Simulation summary

| Compound | Case | Method | Remark | Mean bulk cation–anion polar displacement along the out-of-plane direction [Å] |
|---|---|---|---|---|
| wurtzite AlN(0001) slab between two TaC(110) contacts held at equal potential | 8 cation planes thick, rock-salt TaC strained to fit the film, abrupt single-domain model | r2SCAN+rVV10 | not checked against measurements | 0.59 |
| shorted capacitor of polar (Pca21) Hf0.5Zr0.5O2 (001) on Ti-ended TiN(111) and under Nb-ended NbN(111) | 8 cation planes thick, ordered alloy, rock-salt TiN and rock-salt NbN strained to fit the film, abrupt single-domain model, polarization counted from cubic fluorite, polarized toward the top interface | r2SCAN+rVV10 | not checked against measurements | 0.29 |